First-principles data

r2SCAN+rVV10 gives the band of the O-H stretch of OH bonded to Si (2 modes per cell) at the reacting site before the step O-H* + SiMe3(NC4H8) → O-SiMe2(NC4H8)* + CH4 on amorphous SiO2 with 4.1 OH per nm² (1.5 nm² cell) (remark: not checked against measurements; one small patch, and a learned potential made the glass) an IIR per cell (E ⊥ surface) of 110 km/mol.